DFT results

1. amorphous SiO2 of ordinary density, built by bond switching, one Ne atom, at one cell's lowest site, centred 3.09 Å from the nearest atom of the undisturbed glass, closest contact Ne to O 3.09 Å: PBE0-D3(BJ) on r2SCAN+rVV10 geometries (remark: not checked against measurements; the glass is a bond-switching model) solution energy (relative to the free gas, negative if bound) -0.09 eV
2. 4H-SiC (#186), F_C, on the 2b site with 4 Si neighbours at a mean 1.88 Å: DD-RSH-CAM (remark: a charge may not be stable) zero-phonon line for electron capture in charge state +2 2.07 eV, lattice reorganization energy λ (e⁻ capture, initial q = +2) 0.66 eV, ⟨ħω⟩ (e⁻ capture, initial q = +2) 41 meV, lower bound on the Huang–Rhys factor S for electron capture in charge state +2 16.3, classical activation energy for non-radiative electron capture by a centre of charge +2 0.74 eV, vertical emission energy for radiative electron capture by the +2 state 1.40 eV